DFT results

DFT-PBEsol predicts that LiNbO3 [R3c] (LiNbO3-type structure, in hydrostatic tension) (remark: past the first instability in r2SCAN) has a hydrostatic tensile stress (at 4% mean linear strain) of 8.36 GPa.